Si-terminated C49-TiSi2(021) (lattice parameters a < c < b) covered with atomic oxygen, A = 1.36 nm²
functional: rev-vdW-DF2
remark: not checked against measurements; the surface itself rearranges; may be far too high, as forms that rebuild the surface were set aside
E_f per adsorbate at 14.7 nm⁻² (average, referenced to O2(g)): -3.70 eV
E_f per adsorbate at 16.9 nm⁻² (average, referenced to O2(g)): -3.71 eV

NH2(ads) on Ni(111), A = 0.85 nm²
functional: rev-vdW-DF2
remark: not checked against measurements
integral formation energy per adsorbate at 1.2 nm⁻², NH3(g)/H2(g) references: -0.42 eV
integral formation energy per adsorbate at 2.4 nm⁻², NH3(g)/H2(g) references: -0.40 eV
integral formation energy per adsorbate at 3.5 nm⁻², NH3(g)/H2(g) references: -0.37 eV
integral formation energy per adsorbate at 4.7 nm⁻², NH3(g)/H2(g) references: -0.33 eV
integral formation energy per adsorbate at 7.1 nm⁻², NH3(g)/H2(g) references: -0.27 eV
integral formation energy per adsorbate at 8.3 nm⁻², NH3(g)/H2(g) references: -0.26 eV